DFT results

* SrGe₂ (strontium digermanide) [I4₁/amd, tetragonal], temperature: 800: PET-MAD mean linear thermal expansion from 300 K to 800 K in dynamics under a universal potential 19.3 10⁻⁶/K, largest less least expansion among the cell's axes, from 300 K to 800 K, in dynamics under a universal potential 4.3 10⁻⁶/K